According to PBEsol+DMFT, MgWRh<sub>2</sub> [P4/mmm] (+1.5% biaxial strain in the (100) plane) has a largest local d moment surviving at long times in the paramagnet of 0.037 Bohr magnetons, a maximum instantaneous local moment of a d shell of 1.179 Bohr magnetons and a quasiparticle mass enhancement factor m*/m<sub>b</sub> of 1.064.

According to PBEsol+DMFT, MgRh<sub>2</sub>Si [Fm-3m] has a largest local d moment surviving at long times in the paramagnet of 0.043 Bohr magnetons, a maximum instantaneous local moment of a d shell of 1.090 Bohr magnetons and a quasiparticle mass enhancement factor m*/m<sub>b</sub> of 1.076.

At the PBEsol+DMFT level, TaCrC [P3m1] shows a largest local d moment surviving at long times in the paramagnet of 0.218 Bohr magnetons, a maximum instantaneous local moment of a d shell of 1.940 Bohr magnetons and a quasiparticle mass enhancement factor m*/m<sub>b</sub> of 1.231.

According to PBEsol+DMFT, MnAu<sub>5</sub> [P-62m] (+2.25% shear strain between [0001] and [1-100]) has a largest local d moment surviving at long times in the paramagnet of 3.946 Bohr magnetons and a maximum instantaneous local moment of a d shell of 4.022 Bohr magnetons.

At the PBEsol+DMFT level, YNiZn<sub>4</sub> [P-6m2] shows a largest local d moment surviving at long times in the paramagnet of 0.063 Bohr magnetons, a maximum instantaneous local moment of a d shell of 0.935 Bohr magnetons and a quasiparticle mass enhancement factor m*/m<sub>b</sub> of 1.101.

According to PBEsol+DMFT, Pd<sub>3</sub>Al [P6<sub>3</sub>/mmc] has a largest local d moment surviving at long times in the paramagnet of 0.018 Bohr magnetons, a maximum instantaneous local moment of a d shell of 0.681 Bohr magnetons and a quasiparticle mass enhancement factor m*/m<sub>b</sub> of 1.034.

At the PBEsol+DMFT level, CoRu<sub>7</sub> [Fm-3m] shows a largest local d moment surviving at long times in the paramagnet of 0.245 Bohr magnetons, a maximum instantaneous local moment of a d shell of 1.586 Bohr magnetons and a quasiparticle mass enhancement factor m*/m<sub>b</sub> of 1.264.

According to PBEsol+DMFT, 2H-CuAlO<sub>2</sub> has a largest local d moment surviving at long times in the paramagnet of 0.000 Bohr magnetons and a maximum instantaneous local moment of a d shell of 0.365 Bohr magnetons.

According to PBEsol+DMFT, LaRh<sub>2</sub>Si<sub>2</sub>C [I4/mmm] has a largest local d moment surviving at long times in the paramagnet of 0.000 Bohr magnetons, a maximum instantaneous local moment of a d shell of 1.151 Bohr magnetons and a quasiparticle mass enhancement factor m*/m<sub>b</sub> of 1.035.

According to PBEsol+DMFT, Au<sub>2</sub>AgNiIn<sub>2</sub> [P-4m2] has a largest local d moment surviving at long times in the paramagnet of 0.363 Bohr magnetons, a maximum instantaneous local moment of a d shell of 1.019 Bohr magnetons and a quasiparticle mass enhancement factor m*/m<sub>b</sub> of 1.723.

According to PBEsol+DMFT, RuGe<sub>2</sub> [Pnnm] has a largest local d moment surviving at long times in the paramagnet of 0.060 Bohr magnetons, a maximum instantaneous local moment of a d shell of 1.440 Bohr magnetons and a quasiparticle mass enhancement factor m*/m<sub>b</sub> of 1.145.

At the PBEsol+DMFT level, Ti<sub>2</sub>Co [I4/mmm] shows a largest local d moment surviving at long times in the paramagnet of 0.333 Bohr magnetons, a maximum instantaneous local moment of a d shell of 1.651 Bohr magnetons and a quasiparticle mass enhancement factor m*/m<sub>b</sub> of 1.431.

At the PBEsol+DMFT level, D03 Fe<sub>3</sub>Ge (+3% biaxial strain in the (110) plane, other dimensions held) shows a largest local d moment surviving at long times in the paramagnet of 2.453 Bohr magnetons and a maximum instantaneous local moment of a d shell of 2.682 Bohr magnetons.

At the PBEsol+DMFT level, B2 ScCo shows a largest local d moment surviving at long times in the paramagnet of 0.176 Bohr magnetons, a maximum instantaneous local moment of a d shell of 1.356 Bohr magnetons and a quasiparticle mass enhancement factor m*/m<sub>b</sub> of 1.411.

According to PBEsol+DMFT, ZrTi<sub>2</sub>Mo [P4/mmm] has a largest local d moment surviving at long times in the paramagnet of 0.163 Bohr magnetons, a maximum instantaneous local moment of a d shell of 1.757 Bohr magnetons and a quasiparticle mass enhancement factor m*/m<sub>b</sub> of 1.121.

According to PBEsol+DMFT, Cs2KRuH6 [Fm-3m] has a largest local d moment surviving at long times in the paramagnet of 1.056 Bohr magnetons and a maximum instantaneous local moment of a d shell of 1.506 Bohr magnetons.